We ran GGA-PBEsol on selenium incorporated on the oxygen sublattice in alpha-Al₂O₃ (neutral) and found that its distance between Se and its 2 nearest Al neighbours is 2.15 Å, its radial force constant kr between Se and each of its 2 nearest Al neighbours is 17.7 eV/Å², its Se–Al distance (3rd to 4th nearest Al atoms) is 2.25 Å and its Se–Al stretching force constant for the 3rd to 4th nearest Al atoms is 11.9 eV/Å².
We ran r2SCAN meta-GGA on Se on N's site in wurtzite AlN (P63mc) (charge +1) and found that its distance between Se and its 3 nearest Al neighbours is 2.27 Å, its radial force constant kr between Se and each of its 3 nearest Al neighbours is 10.8 eV/Å², its d(Se–Al) for the 4th nearest Al atom is 2.34 Å and its k_stretch(Se–Al) for the 4th nearest Al is 7.4 eV/Å².